DFT results

formula, system, theory, remark, intrinsic-atomic-orbital (IAO) charge of Zr (ground state) [e]
amorphous Hf0.5Zr0.5O2 on amorphous SiO2, Zr atom (bonded to 6 O at 2.01 to 2.47 Å; 4.5 Å from the defect's centre; 6.1 Å into the amorphous Hf0.5Zr0.5O2 from the interface) at interstitial H (charge -1; 3.0 Å into the amorphous Hf0.5Zr0.5O2 from the interface) in a stack, hybrid DFT (HSE06), one small model of the interface, 1.62